Simulation summary

LAK on r²SCAN geometries run on amorphous InGaZnO4 (cooled at 3 K/ps), O atom (bonded to 1 In, 1 Ga and 2 Zn; 3.90 Å from the defect) at interstitial H (charge -1; as H on metal; nearest metals Zn at 1.8 Å, In at 2.0 Å, In at 2.4 Å, Ga at 2.7 Å and Ga at 2.7 Å) (remark: such values missed their lab check; a learned potential made the glass; usually not the lowest form at this charge) finished: ¹⁷O quadrupole coupling constant (C_Q) = 1.69 MHz